First-principles data

RuNiIr in I4mm, tetragonal by SevenNet-0 (machine-learned potential) → lowest optical phonon at the zone centre (negative if imaginary) 96.49 cm⁻¹
chalcopyrite AgTlSe2, -2.25% biaxial strain parallel to (100) by r2SCAN → lattice constant c 11.99 Å, density 6.753 g/cm³, mean distance to the nearest neighbour 2.646 Å, shortest distance from Se to its first shell of neighbours 2.630 Å, longest distance from Se to its first shell of neighbours 2.687 Å, strain normal to the (100) plane 3.393 %
In2PSb in Cm, monoclinic by PBEsol → shear modulus (Hill average) 25.31 GPa, Young's modulus (Hill average) 65.44 GPa, Poisson's ratio (Hill average) 0.293, Vickers hardness (empirical estimate) 3.822 GPa, longitudinal speed of sound in a polycrystal 4.018 km/s, transverse speed of sound in a polycrystal 2.175 km/s
Na2ZnSiTe4 in I-4, tetragonal by PET-OMAD-S (machine-learned potential) → volume 32.0 Å³ per atom
CsAuF6 in R-3m, rhombohedral by LDA (remark: doubtful: it includes the strain energy of another functional's geometry) → formation energy -1.70 eV per atom
Y3HfO in Pm-3m, cubic by r2SCAN → density 6.813 g/cm³, mean distance to the nearest neighbour 2.613 Å, lattice constant a 4.826 Å, mean distance from the Hf site to its 12 nearest neighbours 3.413 Å
Li2SnGeS4 in I-42m by PBEsol → mean electron effective mass 0.28 electron masses
Ga6SbAs5 in Cm, monoclinic by HSE06 → volume 24.2 Å³ per atom
V2WC2 in R3m, rhombohedral by PET-OMat-S (machine-learned potential) (remark: without LO-TO splitting) → highest zone-center phonon frequency 687 cm⁻¹
BaPdBi2O6 in R3, rhombohedral by PBEsol → formation energy -1.31 eV per atom
K2SnTeO6 in R3 by PBEsol → formation energy -1.58 eV per atom
IrRh2Te3S6 in C2/m, monoclinic by LDA (remark: doubtful: it includes the strain energy of another functional's geometry) → formation energy -0.51 eV per atom